DFT results

compound & space group & case & theory & remark & result & lab value \\
\hline
Na$_4$ZnAs$_2$ (sodium zinc arsenide) & R$\bar{3}$m & - & r2SCAN & - & formation energy per atom -0.56 eV/atom & - \\
rutile IrO$_2$ & - & under +4.5% shear between [110] and [001] & v2-sregTM & - & calculated bandgap energy 0.00 eV & unstrained IrO2 (rutile, P42/mnm): band gap = 0 eV (metallic, no gap) \\
Pb$_5$S$_3$Se$_2$ & Immm & - & PBE0 & - & calculated bandgap energy 1.05 eV & - \\
intermetallic HfPt$_2$Al & Fm$\bar{3}$m & - & BEEF-vdW & - & mean atomic volume 17.0 Å³/atom & - \\
intermetallic Ti$_2$WCu$_6$ & P6/mmm & - & LAK & - & electronic DOS in a window of about ±0.2 eV centered on the Fermi energy 0.332 states/eV per atom & - \\
BaPbAl4O8 & Pm & - & PBEsol & - & mean atomic volume 14.5 Å³/atom & - \\
Ni$_2$Ir$_5$Si$_2$Ge$_2$ & P3m1 & - & PET-OMat-S (machine-learned potential) & without LO-TO splitting & top zone-centre optical mode 363 1/cm & - \\
intermetallic CaLa$_2$Zn$_6$ & P6/mmm & - & optB88-vdW & - & electronic DOS in a window of about ±0.2 eV centered on the Fermi energy 0.723 states/eV per atom & - \\
NiSn & C2/m & - & WC & - & electronic DOS in a window of about ±0.2 eV centered on the Fermi energy 0.360 states/eV per atom & - \\
CuInSn$_2$O$_6$ (copper indium tin oxide) & R3 & +1% uniaxial deformation along [11$\bar{2}$0] & PBEsol & doubtful: the average over energy may be far from the value at the Fermi level itself, and can even change the other way & electronic DOS in a window of about ±0.2 eV centered on the Fermi energy 0.695 states/eV per atom & - \\
CsCl-type BaO & Pm$\bar{3}$m & - & r2SCAN & - & density 6.964 g/cm^3; avg. NN distance r$_{NN}$ 2.874 angstrom; unit-cell parameter a 3.319 angstrom; Ba-site bond length averaged over the 8 nearest neighbours 2.874 angstrom & BaO (halite, Fm-3m): density = 6.09 g/cm³ (calculated from molar volume) \\
GaLuB$_2$O$_6$ & R$\bar{3}$ & -1.5% equibiaxial strain in (0001) & PBEsol & - & mean atomic volume 9.7 Å³/atom & - \\
RuPdGe2Si2 & R-3m & - & HSE06 & - & electronic DOS in a window of about ±0.2 eV centered on the Fermi energy 0.325 states/eV per atom & - \\
intermetallic HfMn$_2$Ni$_9$ & P4/mmm & +0.75% uniaxial deformation along [100] & HSE06 & - & calculated bandgap energy 0.00 eV & - \\
Al$_5$InP$_2$As$_4$ & P3m1 & - & PBEsol & - & electron effective mass m* 0.34 m_e & - \\
MnGe$_4$S$_5$ & I4 & spin-polarized, FM & PBEsol & - & net magnetic moment μ 0.50 Bohr magnetons per atom & - \\